DFT (r2SCAN) run on tetragonal Mn3Pd [P4/mmm, no. 123] finished: magnetic moment per atom = 0.00 Bohr magnetons per atom
DFT (r2SCAN) run on Sb2O5 [C2/c], (11-1) surface finished: specific surface energy = 1.26 J/m^2
DFT (r2SCAN) run on La2Pd12Si7 [P-3], (3-2-11) surface finished: specific surface energy = 1.25 J/m^2
r2SCAN+U run on tetragonal Cs4Mn3(AsF6)F9 [P4/nmm, no. 129] finished: V/N = 17.2 Å^3/atom
DFT (PBEsol) run on hexagonal MgV2B6(0001) [P6_3/mmc, no. 194] finished: specific surface energy = 3.60 J/m^2
DFT (r2SCAN) run on rhombohedral Mg5VO6 [R-3m, no. 166] finished: ρ = 3.95 g/cm³, formation energy with respect to competing phases = 49 meV/atom, cohesive energy = 5.33 eV per atom
DFT (r2SCAN) run on CoIr [I41/amd] finished: magnetic moment per atom = 0.94 Bohr magnetons per atom
r2SCAN+U run on orthorhombic In2VO5 [Pna2_1, no. 33] finished: ρ = 6.39 g/cm³, formation energy with respect to competing phases = 0 meV/atom [observed: In2VO5 (Pnma): density 6.52 g/cm³ (single crystal, measured density)]
DFT (r2SCAN) run on tetragonal Pd6Tl2H [P4/mmm, no. 123] finished: ρ = 12.92 g/cm³, formation energy with respect to competing phases = 16 meV/atom, cohesive energy = 3.71 eV per atom, Fermi-level density of states = 0.39 per eV per atom
hybrid DFT (HSE06) run on Hg3P2 [R-3m] finished: calculated min. direct gap = 2.15 eV, calculated band gap with SOC = 1.57 eV
DFT (r2SCAN) run on monoclinic Ti2BC(223) [C2/m, no. 12] finished: vacuum work function = 4.05 eV
r2SCAN+rVV10 run on monoclinic ordered Hg0.4Zn0.6O [P2_1, no. 4] finished: E_f = -1.10 eV per atom
DFT (r2SCAN) run on orthorhombic Cu3ScO3 [C222_1, no. 20] finished: ρ = 5.48 g/cm³, formation energy with respect to competing phases = 64 meV/atom, cohesive energy = 5.11 eV per atom
DFT (r2SCAN) run on MgMoO [Cm] finished: ρ = 6.58 g/cm³, formation energy with respect to competing phases = 96 meV/atom, cohesive energy = 5.28 eV per atom, Fermi-level density of states = 0.23 per eV per atom
DFT (r2SCAN) run on Sr2FeAuS4 [P42/mmc] finished: ρ = 4.45 g/cm³, formation energy with respect to competing phases = 55 meV/atom, cohesive energy = 4.32 eV per atom
DFT (r2SCAN) run on tetragonal AgInI2 [I4/mcm, no. 140] finished: ρ = 5.83 g/cm³, formation energy with respect to competing phases = 56 meV/atom, cohesive energy = 2.36 eV per atom
DFT (r2SCAN) run on monoclinic CsS [Cm, no. 8] finished: E_f = -1.07 eV per atom
DFT (r2SCAN) run on monoclinic Ag2ScRuO5 [C2/m, no. 12] finished: ρ = 6.39 g/cm³, formation energy with respect to competing phases = 14 meV/atom, cohesive energy = 4.90 eV per atom, Fermi-level density of states = 0.07 per eV per atom
DFT (r2SCAN) run on full-Heusler Fe2NbAl(331) [Fm-3m, no. 225], non-spin-polarized finished: specific surface energy = 3.34 J/m^2
r2SCAN+rVV10 run on triclinic BiOS [P-1, no. 2] finished: calculated min. direct gap = 1.09 eV
r2SCAN+U run on monoclinic TiNbO4 [C2/m, no. 12] finished: E_f = -3.08 eV per atom
r2SCAN+rVV10 run on NbVS3 [P-3] finished: magnetic moment per atom = 0.00 Bohr magnetons per atom
DFT (r2SCAN) run on Fe5CoGa2 [Pn-3m] finished: ρ = 8.26 g/cm³, formation energy with respect to competing phases = 62 meV/atom, cohesive energy = 4.31 eV per atom, Fermi-level density of states = 1.01 per eV per atom
LAK run on monoclinic K2Na3SiP3 [P2_1/c, no. 14] finished: calculated min. direct gap = 2.10 eV